First-principles data

With optB88-vdW on rev-vdW-DF2 geometries, we obtain for an ordered monolayer of the thiol C12H26S (R-SH → RS* + H*, R = dodecyl, H* on a surface anion) on bare (101) surface of anatase TiO2 (areal density 2.58 nm⁻², 1-molecule supercell) (remark: not checked against measurements; protons moved, so the layer isn't quite the equation's product) an energy change per molecule on reaction of the gas with the uncoated surface (negative if energy is released) of -2.22 eV.
With optB88-vdW on rev-vdW-DF2 geometries, we obtain for an ordered monolayer of the sulfonic acid C18H38O3S (R-SO3H → RSO3* + ½ H2, R = octadecyl) on bare Cu(111) (3.64 molecules per nm², 1 per cell) (remark: not checked against measurements) an energy change per molecule on reaction of the gas with the uncoated surface (negative if energy is released) of -3.10 eV.
Calculations on an ordered monolayer of the thiol C8H18S (R-SH → RS* + ½ H2, R = octyl) on bare W(110) (4.72 molecules per nm², 1 per cell) with optB88-vdW on rev-vdW-DF2 geometries (remark: not checked against measurements) yield an energy change per molecule on reaction of the gas with the uncoated surface (negative if energy is released) of -3.13 eV.
Calculations on an ordered monolayer of the amine C8H19N (R-NH2 → RNH2*, R = octyl) on bare monoclinic HfO2(-111) (4.58 molecules per nm², 2 per cell) with optB88-vdW on rev-vdW-DF2 geometries (remark: not checked against measurements) yield an energy change per molecule on reaction of the gas with the uncoated surface (negative if energy is released) of -1.95 eV.
With rev-vdW-DF2, we obtain for an ordered monolayer of the phosphonic acid C12H27O3P (R-PO(OH)2 → RPO3* + H2, R = dodecyl) on bare TiN(100) (4.48 molecules per nm², 2 per cell) (remark: not checked against measurements) an energy change per molecule on reaction of the gas with the uncoated surface (negative if energy is released) of -3.44 eV, a reaction energy per unit area relative to the uncoated surface and gas-phase molecules (negative = favorable) of -15.4 eV/nm² and a Φ_bare of 3.19 eV.
With r2SCAN+rVV10 on rev-vdW-DF2 geometries, we obtain for an ordered monolayer of the phosphonic acid C6H7O3P (R-PO(OH)2 → RPO3H* + H*, R = phenyl, H* on a surface anion) on adsorbate-free monoclinic ZrO2(-111) surface (areal density 4.51 nm⁻², 2-molecule supercell) (remark: not checked against measurements) an energy change per molecule on reaction of the gas with the uncoated surface (negative if energy is released) of -3.09 eV.
Calculations on an ordered monolayer of the alcohol C4H10O (R-OH → RO* + H*, R = butyl, H* on a surface anion) on adsorbate-free α-Al2O3(0001) (areal density 3.41 nm⁻², 2-molecule supercell) with BEEF-vdW on rev-vdW-DF2 geometries (remark: not checked against measurements; protons moved, so the layer isn't quite the equation's product; a surface atom has sunk, which raises the work function, and another form may be as low) yield an energy change per molecule on reaction of the gas with the uncoated surface (negative if energy is released) of -1.86 eV.
With rev-vdW-DF2, we obtain for an ordered monolayer of the amine C10H6F17N (R-NH2 → RNH2*, R = 1H,1H,2H,2H-perfluorodecyl) on adsorbate-free Mo(110) surface (areal density 2.38 nm⁻², 1-molecule supercell) (remark: not checked against measurements) an energy change per molecule on reaction of the gas with the uncoated surface (negative if energy is released) of -1.89 eV, a reaction energy per unit area relative to the uncoated surface and gas-phase molecules (negative = favorable) of -4.5 eV/nm² and a Φ_bare of 4.83 eV.
Calculations on an ordered monolayer of the phosphonic acid C6H7O3P (R-PO(OH)2 → RPO3H* + H*, R = phenyl, H* on a surface anion) on bare Cu2O(111) (3.23 molecules per nm², 1 per cell) with optB88-vdW on rev-vdW-DF2 geometries (remark: not checked against measurements; a non-stoichiometric surface may be more stable; includes a rearrangement of the surface) yield an energy change per molecule on reaction of the gas with the uncoated surface (negative if energy is released) of -2.73 eV.
Calculations on an ordered monolayer of the thiol C11H24OS (R-SH → RS* + ½ H2, R = 11-hydroxyundecyl) on adsorbate-free Ru(0001) surface (areal density 4.54 nm⁻², 2-molecule supercell) with BEEF-vdW on rev-vdW-DF2 geometries (remark: not checked against measurements) yield an energy change per molecule on reaction of the gas with the uncoated surface (negative if energy is released) of -2.48 eV and a Φ_bare of 5.23 eV.
With BEEF-vdW on rev-vdW-DF2 geometries, we obtain for an ordered monolayer of the aminosilane C10H12F5NSi (O-H* + R-SiMe2(NMe2) → O-SiMe2R* + HNMe2, R = pentafluorophenyl) on SiO2(101) (α-cristobalite, 4.9 single Si-OH/nm²) (areal density 2.45 nm⁻², 2-molecule supercell) (remark: not checked against measurements) an energy change per molecule on reaction of the gas with the uncoated surface (negative if energy is released) of -0.96 eV.
With optB88-vdW on rev-vdW-DF2 geometries, we obtain for an ordered monolayer of the phosphonic acid C12H27O3P (R-PO(OH)2 → RPO3H* + ½ H2, R = dodecyl) on adsorbate-free Co(0001) surface (areal density 3.17 nm⁻², 1-molecule supercell) (remark: not checked against measurements) an energy change per molecule on reaction of the gas with the uncoated surface (negative if energy is released) of -3.09 eV.
Calculations on an ordered monolayer of the thiol C11H24S (R-SH → RS* + ½ H2, R = undecyl) on adsorbate-free Ag(111) surface (areal density 5.56 nm⁻², 2-molecule supercell) with rev-vdW-DF2 (remark: not checked against measurements; without the metal adatoms that real thiolates bind) yield an energy change per molecule on reaction of the gas with the uncoated surface (negative if energy is released) of -1.53 eV and a reaction energy per unit area relative to the uncoated surface and gas-phase molecules (negative = favorable) of -8.5 eV/nm².
Calculations on an ordered monolayer of the phosphonic acid C8H19O3P (R-PO(OH)2 → RPO3H* + ½ H2, R = octyl) on adsorbate-free Ir(111) surface (areal density 4.49 nm⁻², 2-molecule supercell) with r2SCAN+rVV10 on rev-vdW-DF2 geometries (remark: not checked against measurements; a thicker slab probably binds a little more strongly) yield an energy change per molecule on reaction of the gas with the uncoated surface (negative if energy is released) of -2.08 eV.
Calculations on an ordered monolayer of the thiol C12H10S (R-SH → RS* + ½ H2, R = biphenyl-4-yl) on adsorbate-free Au(111) surface (areal density 3.92 nm⁻², 2-molecule supercell) with BEEF-vdW on rev-vdW-DF2 geometries (remark: not checked against measurements; without the metal adatoms that real thiolates bind; without the herringbone reconstruction) yield an energy change per molecule on reaction of the gas with the uncoated surface (negative if energy is released) of -0.44 eV.